{"formula": "YSc3O6", "sg": "Pmn21", "xc": "DFT-HSE06", "formation energy referenced to the Pnma phases of Sc₂O₃ and Y₂O₃ [meV/atom]": 56.36}
{"formula": "yttrium scandate (YScO₃)", "sg": "Pmn2₁, orthorhombic", "xc": "DFT (LDA)", "remark": "doubtful: it includes the strain energy of another functional's geometry", "formation energy referenced to the Pnma phases of Sc₂O₃ and Y₂O₃ [meV/atom]": 35.71}
{"formula": "Y₇ScO₁₂", "sg": "Pm, monoclinic", "xc": "MACE-MPA-0 (machine-learned potential)", "remark": "doubtful: the cell and its end members may not have kept one structure", "formation energy referenced to the Pnma phases of Sc₂O₃ and Y₂O₃ [meV/atom]": 21.71}